Computed values

Within r2SCAN with spin-orbit coupling, Cl8 Cs3 Nb1 (space group P6<sub>3</sub>mc) is found to have a r2SCAN spin splitting at the valence band maximum of 11 meV, a r²SCAN linear spin-splitting constant α<sub>VBM</sub> of 0.05 eV Å, a Rashba contribution to the spin texture at the valence band edge (r2SCAN) of 100 %, a r2SCAN share of the spin texture along one axis near the VBM of 50 % and a r2SCAN overall share of valence-band-edge spins along a single axis of 50 %.